At the r²SCAN+rVV10 level, a surface In atom (bonded to 3 O, and to F of the adsorbate; 0.7 Å below the adsorbate-free surface's top heavy atom) beside reacted NF3 (split into NO (with O from the slab, on O), F (on In and Zn) and 2 × F (on Ga)) on InGaZnO₄ (amorphous, bare surface) (adsorbed at an areal density of 0.86/nm²) (remark: one small patch, and a learned potential made the glass; other products may be lower) shows a d_min(In–O) of 1.95 Å, a longest In-O bond distance of 2.15 Å and a substrate–adsorbate bond distance d(In–F) of 2.07 Å.